Calculated properties

formula  symmetry  method  remark  result  experiment
trigonal Te(10-10) on a tetragonal FeF2(101) substrate  -  r²SCAN+rVV10 with HSE06 band edges  -  valence band step from FeF2 to Te 1.14 eV; conduction band step from FeF2 to Te -2.16 eV  -
TiAl(101) deposited on polar orthorhombic hafnia-type HfO2(110)  -  r²SCAN+rVV10  -  interfacial separation 1.13 angstrom  -
Fm-3m Ac(110) on Pm-3m SrZrO3(100), fit 4  -  r²SCAN+rVV10  -  shortest film–substrate distance 2.57 angstrom; interface dipole 1.35 eV  -
cubic ScF3(110) on a tetragonal CuGaS2(101) substrate  -  r²SCAN+rVV10 with HSE06 band edges  -  valence band step from CuGaS2 to ScF3 -5.40 eV; conduction band step from CuGaS2 to ScF3 1.21 eV  -
hexagonal Ru(0001) on monoclinic Te2O5(001)  -  r²SCAN+rVV10 with HSE06 band edges  this method failed a lab check: a barrier's change between two metals on one substrate  electron barrier height 0.981 eV; hole barrier height 2.35 eV  -
pyrochlore lanthanum hafnate  Fd-3m  r2SCAN meta-GGA  -  mass density 7.93 g/cm^3; E_compound − E_competing phases -70 meV/atom; energy of cohesion 7.53 eV/atom  density 7.84 g/cm³ (pyrochlore)
cubic YMg(100) on tetragonal ZnSnAs2(100)  -  r²SCAN+rVV10  this method failed a lab check: work of separation  interfacial work of separation 2.91 J/m2  -
cubic CaSe(100) on cubic BaSnO3(100), coincidence cell 2  -  r²SCAN+rVV10  -  interfacial work of separation 0.841 J/m2; shortest film–substrate distance 2.39 angstrom; interface dipole -0.441 eV  -
Sb(0001) deposited on Li2CO3(001)  -  r²SCAN+rVV10  this method failed a lab check: a work of adhesion's change between two substrates  interfacial work of separation 0.210 J/m2; work of adhesion (capped at twice the metal surface energy) 0.211 J/m2; contact angle θ 107 deg  -
tetragonal ZrO2(001) on ferroelectric orthorhombic HfO2(100)  -  r²SCAN+rVV10  -  interfacial work of separation 3.49 J/m2; shortest film–substrate distance 2.13 angstrom; interface dipole -0.103 eV  -
hexagonal Ta3AlC2(0001) on half-Heusler LiZnP(110)  -  r²SCAN+rVV10  this method failed a lab check: work of separation  interfacial work of separation 2.90 J/m2  -
hexagonal LiO(10-10) on tetragonal AlInP2(100) [zincblende (110)]  -  r²SCAN+rVV10  -  interfacial work of separation 0.316 J/m2; shortest film–substrate distance 2.26 angstrom; interface dipole -1.29 eV  -